We ran HSE06 hybrid DFT on V_O near the SiO₂/4H-SiC(11-20) interface (within a-SiO₂, 4.9 Å beyond interface 1, first shell of 2 Si) (remark: one site in one model) and found that its net spin polarization N↑ − N↓ in charge state +2 is 0.00 Bohr magnetons and its R_min(Si-Si) across the vacancy (charge +2) is 5.77 Å.